First-principles data

BaSrS2O8 in R-3
functional: r²SCAN
mass per unit volume: 3.952 g/cm3
average nearest-neighbour interatomic distance: 1.689 Å
unit-cell edge length a: 5.144 Å
unit-cell edge length c: 22.94 Å
average distance from the S site to its 4 nearest neighbors: 1.482 Å

Ta5V in P4/mmm, tetragonal
functional: MS-PBEl
average volume per atom: 17.0 Å³ per atom

ottemannite (Sn2S3), uniaxially strained by +1.5% along [010], zero transverse strain
functional: PBEsol0
calculated minimum vertical band gap: 2.028 eV
strain energy: 1.564 meV atom⁻¹
uniaxial stress (+ tensile, − compressive): 1.398 GPa

Rb3TeF in Pm-3m
functional: r²SCAN+D3(BJ)-ATM
low-frequency dielectric constant: 8.3

HfSeH2 in R3m, -1.5% biaxial strain in the (0001) plane
functional: GW (G₀W₀@HSE06)
calculated minimum vertical band gap: 1.651 eV

Sc2Pd2HgAu in Amm2, orthorhombic
functional: HSE12s
average DOS within approximately ±0.2 eV of the Fermi level: 0.403 states/eV per atom

NiAs-type BaO, -1.2% axial strain in the [1-100] direction
functional: rigid-ion Morse (force field)
average volume per atom: 20.8 Å³ per atom

Na2MgZnAs2 in P-4m2
functional: PBEsol
mass per unit volume: 3.672 g/cm3
average nearest-neighbour interatomic distance: 2.748 Å
unit-cell edge length a: 4.503 Å
unit-cell edge length c: 6.367 Å
average distance from the Na site to its 4 nearest neighbors: 2.758 Å

CoTeI in Pmmn, orthorhombic, +1.6% axial strain in the [100] direction
functional: PBEsol+DMFT
maximum dynamically screened moment of a d shell in the paramagnetic state: 0.193 Bohr magnetons
largest instantaneous d-shell moment m_inst: 1.360 Bohr magnetons
quasi-particle mass in units of the bare band mass: 1.539

SrGa2B2O7 in R32
functional: PBEsol
average high-frequency dielectric constant: 2.700
directionally averaged long-wavelength refractive index: 1.643
ne − no: -0.046

A15 V3Ir, +1.2% equibiaxial strain in (111)
functional: PET-OMAD-S (machine-learned potential)
minimum optical phonon frequency ω_min at the Γ point (imaginary modes negative): 127.9 cm⁻¹

V4GaSiC2 in P-6m2, hexagonal
functional: HSE06
c33: 340.0 GPa
c44: 188.8 GPa
VRH Poisson's ratio: 0.249
longitudinal sound velocity vl (polycrystalline): 8.022 km/s
transverse acoustic velocity vT in polycrystalline form: 4.636 km/s
θD from the mean sound velocity: 683.3 K